{"compound": "alpha-Al₂O₃", "space_group": "#167", "system": "complex formed by a Cl substitutional on O and an O interstitial, charge 0, spin 1/2, about C1 symmetry, nucleus: O with 3 Al at 1.81 to 1.98 Å and 1 O at 1.86 Å, part of the defect, 1.86 Å from the atom with the most spin", "method": "DD-PBE0 on HSE06 geometries", "remark": "this charge is never the stable one", "isotropic ¹⁷O HFCC [MHz]": -74.9, "¹⁷O dipolar hyperfine coupling T (A∥ = a_iso + 2T) [MHz]": -82.7, "¹⁷O quadrupolar coupling constant CQ [MHz]": -5.60, "net spin within the atom's Voronoi cell [electrons]": 0.462}
{"compound": "rutile GeO2", "space_group": "P42/mnm", "system": "Cr on Ge's site, charge +1, spin 1/2, about D2h symmetry, nucleus: O with 3 Ge at 1.87 to 1.92 Å, 3.34 Å from the atom with the most spin, mean of 4 alike", "method": "PBEsol on HSE06 geometries", "isotropic ¹⁷O HFCC [MHz]": -0.90, "¹⁷O dipolar hyperfine coupling T (A∥ = a_iso + 2T) [MHz]": -0.23, "¹⁷O quadrupolar coupling constant CQ [MHz]": 7.75, "net spin within the atom's Voronoi cell [electrons]": -0.001}
{"compound": "baddeleyite (ZrO₂)", "system": "Cr substitutional on Zr, charge 0, spin 1, about C1 symmetry, nucleus: O with 1 Cr at 1.88 Å and 2 Zr at 2.08 Å, 1.88 Å from the atom with the most spin", "method": "DD-PBE0 on HSE06 geometries", "isotropic ¹⁷O HFCC [MHz]": 1.02, "¹⁷O dipolar hyperfine coupling T (A∥ = a_iso + 2T) [MHz]": 3.92, "¹⁷O quadrupolar coupling constant CQ [MHz]": -3.45, "net spin within the atom's Voronoi cell [electrons]": 0.021}
{"compound": "monoclinic HfO₂", "system": "complex formed by an In substitutional on Hf and an In substitutional on Hf, charge -1, spin 1/2, about C1 symmetry, nucleus: O with 2 Hf at 2.01 to 2.04 Å and 1 In at 2.22 Å, 2.74 Å from the atom with the most spin", "method": "DFT-HSE06", "remark": "this charge is never the stable one", "isotropic ¹⁷O HFCC [MHz]": -4.95, "¹⁷O dipolar hyperfine coupling T (A∥ = a_iso + 2T) [MHz]": -6.31, "¹⁷O quadrupolar coupling constant CQ [MHz]": 0.72, "quadrupolar asymmetry parameter ηQ": 0.45, "net spin within the atom's Voronoi cell [electrons]": 0.034, "s-projected spin magnetization within the atom's PAW sphere [electrons]": 0.001}
{"compound": "rock-salt MgO", "system": "complex formed by a Li substitutional on Mg and a N substitutional on O, charge +1, spin 1/2, about C1 symmetry, nucleus: O with 6 Mg at 2.09 to 2.14 Å, 2.79 Å from the atom with the most spin", "method": "DFT-HSE06", "remark": "this charge is never the stable one", "isotropic ¹⁷O HFCC [MHz]": -0.93, "¹⁷O dipolar hyperfine coupling T (A∥ = a_iso + 2T) [MHz]": -2.42, "¹⁷O quadrupolar coupling constant CQ [MHz]": -0.77, "quadrupolar asymmetry parameter ηQ": 0.69, "net spin within the atom's Voronoi cell [electrons]": 0.012, "net p-electron spin within the atom's projector augmented-wave sphere [electrons]": 0.010}
{"compound": "beta-Ga2O3", "space_group": "C2/m", "system": "In on Ga's site next to interstitial O, charge -1, spin 1/2, on the Ga site with 6 O at a mean 2.00 Å, about C1 symmetry, nucleus: O with 2 Ga at 1.85 to 1.86 Å and 1 In at 2.11 Å, 2.16 Å from the atom with the most spin", "method": "PBEsol on HSE06 geometries", "remark": "this charge is never the stable one", "isotropic ¹⁷O HFCC [MHz]": -30.0, "¹⁷O dipolar hyperfine coupling T (A∥ = a_iso + 2T) [MHz]": -37.7, "¹⁷O quadrupolar coupling constant CQ [MHz]": -2.16, "net spin within the atom's Voronoi cell [electrons]": 0.219}
{"compound": "α-quartz SiO₂", "system": "Ir interstitial, charge 0, spin 1/2, about C1 symmetry, nucleus: O with 2 Si at 1.61 Å, 3.35 Å from the atom with the most spin", "method": "DD-PBE0 on HSE06 geometries", "isotropic ¹⁷O HFCC [MHz]": -2.64, "¹⁷O dipolar hyperfine coupling T (A∥ = a_iso + 2T) [MHz]": -0.47, "¹⁷O quadrupolar coupling constant CQ [MHz]": -5.28, "net spin within the atom's Voronoi cell [electrons]": 0.002}
{"compound": "bixbyite In₂O₃", "space_group": "#206", "system": "complex formed by a Mg substitutional on In and a Ti substitutional on In, charge +1, spin 1/2, on the In site with 6 O at a mean 2.18 Å and the In site with 6 O at a mean 2.19 Å, about C1 symmetry, nucleus: O with 1 Ti at 1.93 Å, 1 In at 2.36 Å and 1 Mg at 2.48 Å, with the most spin", "method": "r2SCAN on HSE06 geometries", "remark": "a lower, rearranged state exists; in a test radical the isotropic part was over 25% off the all-electron value", "isotropic ¹⁷O HFCC [MHz]": -87.2, "¹⁷O dipolar hyperfine coupling T (A∥ = a_iso + 2T) [MHz]": -91.1}
{"compound": "HfZrO4", "space_group": "Pc", "system": "Pt on Hf's site, polar orthorhombic phase, Hf and Zr in alternate (001) planes, charge -1, spin 1/2, about C1 symmetry, nucleus: O with 1 Pt at 2.07 Å, 1 Hf at 2.17 Å and 2 Zr at 2.18 to 2.27 Å, 2.07 Å from the atom with the most spin", "method": "PBEsol on HSE06 geometries", "isotropic ¹⁷O HFCC [MHz]": -11.6, "¹⁷O dipolar hyperfine coupling T (A∥ = a_iso + 2T) [MHz]": -3.26, "¹⁷O quadrupolar coupling constant CQ [MHz]": -4.12, "net spin within the atom's Voronoi cell [electrons]": 0.016}
{"compound": "hafnon (HfSiO₄)", "system": "Co substitutional on Hf, charge -1, spin 2, about C2v symmetry, nucleus: O with 1 Si at 1.63 Å, 1 Co at 2.03 Å and 1 Hf at 2.23 Å, 2.03 Å from the atom with the most spin, mean of 2 alike", "method": "DD-PBE0 on HSE06 geometries", "isotropic ¹⁷O HFCC [MHz]": -16.9, "¹⁷O dipolar hyperfine coupling T (A∥ = a_iso + 2T) [MHz]": -2.73, "net spin within the atom's Voronoi cell [electrons]": 0.083}
{"compound": "hexagonal La2O3", "space_group": "P-3m1", "system": "Hf on La's site next to a vacancy of La, charge -1, spin 1/2, about C1 symmetry, nucleus: O with 1 Hf at 2.09 Å, 1 O at 2.20 Å and 2 La at 2.41 to 2.56 Å, part of the defect, 2.2 Å from the atom with the most spin", "method": "DFT-HSE06", "remark": "this charge is never the stable one; not fully relaxed", "isotropic ¹⁷O HFCC [MHz]": -69.4, "¹⁷O dipolar hyperfine coupling T (A∥ = a_iso + 2T) [MHz]": -72.9, "¹⁷O quadrupolar coupling constant CQ [MHz]": -7.20, "quadrupolar asymmetry parameter ηQ": 0.22, "net spin within the atom's Voronoi cell [electrons]": 0.462, "s-projected spin magnetization within the atom's PAW sphere [electrons]": 0.012}
{"compound": "tetragonal SrTiO3", "space_group": "I4/mcm", "system": "Os on Ti's site, charge 0, spin 1, about C1 symmetry, nucleus: O with 1 Os at 1.93 Å, 1 Ti at 2.04 Å and 2 Sr at 2.68 Å, 1.93 Å from the atom with the most spin", "method": "r2SCAN on HSE06 geometries", "remark": "some of the distortion may be the host's own; in a test radical the isotropic part was over 25% off the all-electron value", "isotropic ¹⁷O HFCC [MHz]": -10.6, "¹⁷O dipolar hyperfine coupling T (A∥ = a_iso + 2T) [MHz]": 6.51}
{"compound": "cubic Y2O3", "space_group": "Ia-3", "system": "N on O's site next to interstitial H, charge -1, spin 1/2, about C1 symmetry, nucleus: O with 4 Y at 2.22 to 2.29 Å, 2.25 Å from the atom with the most spin", "method": "DFT-HSE06", "remark": "this charge is never the stable one", "isotropic ¹⁷O HFCC [MHz]": -13.9, "¹⁷O dipolar hyperfine coupling T (A∥ = a_iso + 2T) [MHz]": -3.34, "¹⁷O quadrupolar coupling constant CQ [MHz]": -0.96, "quadrupolar asymmetry parameter ηQ": 0.87, "net spin within the atom's Voronoi cell [electrons]": 0.061, "s-projected spin magnetization within the atom's PAW sphere [electrons]": 0.002}